Simulation summary

According to DFT (r2SCAN), SrPt2Al2 (space group No. 129) has an energy width ΔE of the hyperbolic window of 0.00 eV and a mean ε2 over 800–2500 nm (interband only, no Drude term) of 42.
At the DFT (r2SCAN) level, Ga3Sn4 (space group No. 12) shows an energy width ΔE of the hyperbolic window of 0.00 eV and a mean ε2 over 800–2500 nm (interband only, no Drude term) of 57.
According to DFT (r2SCAN), Fe2RuGa (space group No. 123) has an energy width ΔE of the hyperbolic window of 0.00 eV and a mean ε2 over 800–2500 nm (interband only, no Drude term) of 39.
At the DFT (r2SCAN) level, MgCuIn2 (space group No. 63) shows an energy width ΔE of the hyperbolic window of 0.00 eV and a mean ε2 over 800–2500 nm (interband only, no Drude term) of 45.